- cesium lead iodide (CsPbI₃) (space group Cmcm, orthorhombic), under biaxial strain of +1.6% in the (001) plane, other dimensions fixed: B3LYP theoretical band gap 3.5 eV
- palladium monogermanide (PdGe) (space group Cmcm, orthorhombic), at the lattice parameters of PdSb: PET-MAD-S 1.6 (machine-learned potential) bulk modulus 43 GPa